{"formula": "YNi9In2", "sg": "P4/mbm", "xc": "r²SCAN", "remark": "metallic, and in good metals electrons carry most of the heat", "Pugh's ratio B/G": 2.27, "longitudinal sound velocity vL [km/s]": 5.33, "transverse acoustic velocity [km/s]": 2.81, "mean acoustic wave velocity [km/s]": 3.14, "T_Debye [K]": 394, "lower limit of lattice thermal conductivity [W/m·K]": 1.1}
{"formula": "rhombohedral AgBi₂IrO₆", "sg": "R3, rhombohedral", "xc": "r²SCAN", "Pugh's ratio B/G": 4.27, "longitudinal sound velocity vL [km/s]": 3.49, "transverse acoustic velocity [km/s]": 1.47, "mean acoustic wave velocity [km/s]": 1.67, "T_Debye [K]": 205, "lower limit of lattice thermal conductivity [W/m·K]": 0.61}
{"formula": "ScHf2Al2", "sg": "P4/mbm", "xc": "r²SCAN", "remark": "metallic, and in good metals electrons carry most of the heat", "Pugh's ratio B/G": 1.49, "longitudinal sound velocity vL [km/s]": 5.19, "transverse acoustic velocity [km/s]": 3.09, "mean acoustic wave velocity [km/s]": 3.42, "T_Debye [K]": 375, "lower limit of lattice thermal conductivity [W/m·K]": 0.86}
{"formula": "Ta2Ni2GeSi", "sg": "Pmc21", "xc": "r²SCAN", "remark": "metallic, and in good metals electrons carry most of the heat", "Pugh's ratio B/G": 2.37, "longitudinal sound velocity vL [km/s]": 5.49, "transverse acoustic velocity [km/s]": 2.85, "mean acoustic wave velocity [km/s]": 3.19, "T_Debye [K]": 398, "lower limit of lattice thermal conductivity [W/m·K]": 1.1}